First-principles data

Compound & Space group & Case & Theory & Result \\
\hline
ZrV$_{2}$N$_{4}$ & Cmcm & - & r2SCAN & D$_{calc}$ 6.112 g/cc; average nearest-neighbour interatomic distance 2.002 Å; unit cell dimension a 2.938 Å; length of lattice vector b 9.448 Å; lattice parameter c 9.755 Å; mean bond length at the V site for 6-fold coordination 2.009 Å \\
CaF2 & Pnma & - & PBEsol & electron band mass 0.54 m₀ \\
WCr & Imma & (001) surface, 12.8 Å film & BLYP & N(E) within ~0.2 eV of E$_{F}$ 0.837 states/eV per atom \\
HfZrCTe & P$\bar{3}$m1 & - & rev-vdW-DF2 & N(E) within ~0.2 eV of E$_{F}$ 0.226 states/eV per atom \\